Simulation summary

Within r2SCAN+U, RhNiO4 (I4_1md) is found to have a calculated band-gap energy of 0.00 eV.

PdAsS (P213) was studied in HSE06, where its calculated band-gap energy equals 0.00 eV.

ReEuSr2O6 (C2/m) was studied in HSE06, where its calculated band-gap energy equals 0.32 eV.

Within HSE06, Sc4CTe2S (P2/m) is found to have a calculated band-gap energy of 0.00 eV.

Tl3TeCl (C2/m) was studied in HSE06, where its calculated band-gap energy equals 1.39 eV.

Within HSE06, MoCrO4 (Cmmm) is found to have a calculated band-gap energy of 0.82 eV.

PuTl5Se4 (C2/m) was studied in HSE06, where its calculated band-gap energy equals 0.72 eV.

Within HSE06, tricobalt boride (Cmcm) is found to have a calculated band-gap energy of 0.00 eV. As measured, Co3B (Pnma) has a band gap of 0 eV (a metal, no gap).

Within HSE06, Sr3AtO7 (Cm) is found to have a calculated band-gap energy of 2.12 eV.

Within r2SCAN+U, Li3CeBr6 (C2) is found to have a calculated band-gap energy of 2.13 eV.

Within HSE06, InAc2TbO6 (P2_1/c) (remark: 4f levels left out) is found to have a calculated band-gap energy of 5.07 eV.

Within HSE06, C10H13ClN4O3 (P-1) is found to have a calculated band-gap energy of 4.91 eV.

Within HSE06, VCdNaO4 (Cmcm) is found to have a calculated band-gap energy of 4.70 eV.

Y2NdTl3Se6 (C2/m) was studied in HSE06 (remark: 4f levels left out), where its calculated band-gap energy equals 1.73 eV.

Within HSE06, C6H12N2O7P2 (P-1) is found to have a calculated band-gap energy of 5.57 eV.

Within r²SCAN, Ag2PdBa4 (C2/m) is found to have a calculated band-gap energy of 0.00 eV.